Simulation summary

PBEsol gives L12 CuNi$_{3}$ a density ρ of 9.394 g/cc, a mean nearest-neighbour (NN) spacing of 2.465 Å, a length of lattice vector a of 3.486 Å and an average nearest-neighbor distance at the 12-coordinate Cu site of 2.465 Å. PBEsol gives Nd$_{2}$V$_{2}$O$_{7}$ (space group Fd-3m) (ε$_{biax}$ = -3% in the (001) plane) (remark: doubtful: the cells may be in different spin or electronic states, so their differences needn't come from the stated change) a mean density of states in a window of roughly ±0.4 eV centred on E$_{F}$ of 1.389 states/eV per atom and a strain energy of 28.51 meV atom⁻¹.